Computed values

Crystal & Symmetry & System & Method & Remark & Result \\
\hline
hexagonal La2O3 & #164 & Si at the La position paired with H in an interstitial position & HSE & - & metastable transition level above valence band (+2/+1) 4.62 eV; metastable transition level below conduction band (+2/+1) 0.68 eV; metastable transition level above valence band (+1/0) 2.48 eV; metastable transition level below conduction band (+1/0) 2.83 eV; metastable transition level above valence band (0/-1) 5.24 eV; metastable transition level below conduction band (0/-1) 0.07 eV \\
orthorhombic Ag3PS4 & #31 & S vacancy, Wyckoff position 4b at (0.22, 0.66, 0.57) & HSE & further charges may be stable & transition level above valence band (+2/0) 0.32 eV; transition level below conduction band (+2/0) 1.92 eV \\
ScCo2 & Fd-3m & (110) surface, ending in half a plane of Co over ScCo & r²SCAN & - & work function 3.7 eV \\
chalcopyrite AgAlSe2 & - & - & r²SCAN & - & nearest neighbours (Al–Se) 2.40 Å; nearest neighbours (Ag–Se) 2.66 Å \\
tetragonal AuI & #138 & (1 0 0) surface plane, half a layer of Au termination above I, from the bulk band edges & HSE & - & electron affinity 3.5 eV \\
orthorhombic MnGeO4 & #65 & (1 1 0) surface plane, O termination above Ge, from the bulk band edges & r2SCAN+U & - & ionization energy 8.2 eV \\
hexagonal Nd3NiGaS7 & #173 & (10-10) surface plane, half a layer of Ni termination above 2 S & r²SCAN & - & outer atoms move out from slab middle (Ni) -0.60 Å \\
orthorhombic Sr2CuF6 & #64 & (1 0 0) surface plane, half a layer of Cu termination above 2 F, from the bulk band edges & r²SCAN & - & ionization energy 7.9 eV \\
orthorhombic V2SiO5 & #70 & - & r2SCAN+U & - & formation energy -2.8 eV/atom \\
Ru0.5Co1.5MnSn & #225 & random mixed crystal & r²SCAN & - & mixing energy 21.4 meV/atom; interaction parameter 0.228 eV per shared site; net spin moment 1.20 μB/atom; density 9.45 g/cm³; volume above Vegard's law 1.0 % \\
ZrTiAs & I4/mmm & (001) surface, ending in Zr over As & r²SCAN & - & work function 2.9 eV \\
double perovskite La2MgIrO6 & - & (0 1 0) surface plane, 2 O termination above La & r²SCAN & - & moment within spheres of topmost atoms (Ir) 0.43 μB \\